First-principles data

r2SCAN+rVV10 predicts that NaGeSi$_{2}$As$_{3}$ (P6$_{3}$/m, no. 176) has a magnetic moment of 0.0 μB/atom.
r2SCAN meta-GGA gives the (100) surface of Ga2Sn2S5 (Pna21) an ionization potential (IP) of 5.3 eV.
r2SCAN meta-GGA gives the (110) surface plane of ordered Mg$_{0.2}$Zn$_{0.8}$O (Pna2$_{1}$, no. 33) an E$_{surf}$ of 1.2 J/m2.
TASK predicts that TaFeRuAl (F$\bar{4}$3m, no. 216) has a theoretical E$_{g}$^dir − E$_{g}$ (TASK) of 0.04 eV.
r2SCAN meta-GGA gives the point defect $\mathrm{H_{i}}$ in PtCuBe$_{4}$ (F$\bar{4}$3m, no. 216) (remark: in a cell of 24 atoms) a binding energy for single-H insertion of -0.82 eV and a relaxation volume of one H interstitial of 3.0 Å^3.
r2SCAN meta-GGA predicts that LaMoB$_{4}$ (Pbam, no. 55) has a volume per atom of 12 Å3/atom.
r2SCAN meta-GGA predicts that the (11$\bar{2}$0) surface plane of Cu$_{5}$Zr$_{12}$N$_{18}$ (P$\bar{6}$2m, no. 189) has an E$_{surf}$ of 1.5 J/m2.
HSE06 hybrid DFT predicts that Sr$_{3}$PbSe$_{4}$ (Pm$\bar{3}$m, no. 221) has a theoretical lowest direct bandgap of 1.79 eV.
r2SCAN meta-GGA gives LaYTeO$_{6}$ (P2$_{1}$2$_{1}$2$_{1}$, no. 19) a volume per atom of 14 Å3/atom.
r2SCAN meta-GGA predicts that Y$_{3}$Sb$_{5}$O$_{12}$ (I$\bar{4}$3m, no. 217) has a ΔH$_{f}$ of -2.4 eV atom⁻¹.
r2SCAN+rVV10 gives the (013) surface plane of chalcostibite CuSbS$_{2}$ (Pnma, no. 62) an E$_{surf}$ of 0.5 J/m2.
DFT-LDA predicts that Ag$_{2}$Ta$_{6}$N$_{5}$ (P$\bar{3}$m1, no. 164) has a modulus of rigidity (G) of 104 GPa and a Young's modulus of 277 GPa.
r2SCAN meta-GGA gives KMgB$_{3}$O$_{6}$ (C222$_{1}$, no. 20) a calculated density of 1.95 g/cm³, an energy above the convex hull of competing phases of 95 meV atom⁻¹ and a crystal binding energy relative to isolated atoms of 6.06 eV atom⁻¹.
HSE06 hybrid DFT predicts that CaMgPI (P-3m1) has a ΔH$_{f}$ of -1.3 eV atom⁻¹.
r2SCAN, with the LDA for the positron gives Ag$_{7}$PdF$_{4}$ (P3m1, no. 156) a defect-free positron lifetime τ$_{bulk}$ of 132 ps.
r2SCAN meta-GGA predicts that Mg$_{3}$ZnInGa$_{7}$Te$_{16}$ (P$\bar{4}$, no. 81) has a compression modulus of 30 GPa.